1. C5H2NCl5 (Cm), non-spin-polarized: r2SCAN+D4 density 1.74 g/cm³
2. NiMnCl4 (P2/m): PBE density 2.81 g/cm³, cohesive energy 3.28 eV/atom
3. VFeRu2 (Fm-3m): r2SCAN density 9.67 g/cm³, cohesive energy 5.70 eV/atom, states at Fermi level 0.286 per eV per atom
4. KPbCl3 (Pm-3m): r2SCAN+rVV10 density 3.32 g/cm³, energy above competing phases 146 meV/atom, cohesive energy 3.24 eV/atom
5. 2H-SiC: r2SCAN density 3.22 g/cm³, energy above competing phases -295 meV/atom, cohesive energy 6.44 eV/atom; vs expt.: density 3.2 g/cm³ (2H wurtzite, single crystal, X-ray density, X-ray diffraction); SiC (phase not stated): cohesive energy 6.34 eV per atom (bulk 3D crystal)
6. HgTe (Pm-3n): r2SCAN density 6.13 g/cm³, energy above competing phases 104 meV/atom, cohesive energy 1.46 eV/atom, states at Fermi level 0.01 per eV per atom; vs expt.: HgTe (F-43m): cohesive energy 295 kJ/mol, or 1.53 eV per atom (heats of formation); HgTe (zincblende, F-43m): density 8.08 g/cm³
7. MgNiPb (Pnma), non-spin-polarized: r2SCAN density 8.21 g/cm³, cohesive energy 3.15 eV/atom, states at Fermi level 0.466 per eV per atom
8. CoSiSb (Pmn21), non-spin-polarized: r2SCAN density 6.98 g/cm³, cohesive energy 3.93 eV/atom, states at Fermi level 0.575 per eV per atom
9. Mn7O12 (P-1): r2SCAN+U density 4.64 g/cm³
10. Bi2O3 (C2/c): r2SCAN+rVV10 density 9.46 g/cm³, energy above competing phases 44 meV/atom, cohesive energy 4.03 eV/atom; vs expt.: Bi2O3 (bismite, P21/c): density 9200 kg/m³ (298 K); Bi2O3 (monoclinic, P21/c): cohesive energy 3.573 eV per atom (0 K)
11. CoFeTeO6 (P42nm): r2SCAN+U density 5.88 g/cm³
12. Cs2Co2O5 (C2): r2SCAN+U density 4.11 g/cm³, energy above competing phases 100 meV/atom
13. YbYAs (I4/mmm): r2SCAN density 7.25 g/cm³, energy above competing phases 170 meV/atom, cohesive energy 4.05 eV/atom, states at Fermi level 0.76 per eV per atom
14. K2MgCrF6 (P4/mmm): r2SCAN density 3.29 g/cm³, energy above competing phases 51 meV/atom, cohesive energy 4.43 eV/atom
15. TmScPt6B2 (P4mm): PBE density 15.01 g/cm³, energy above competing phases 8 meV/atom, states at Fermi level 0.20 per eV per atom
16. monoclinic Ga2S3 (Cc): r2SCAN+D4 density 3.65 g/cm³, energy above competing phases -37 meV/atom; vs expt.: density 3.77 g/cm³ (monoclinic, wurtzite superstructure)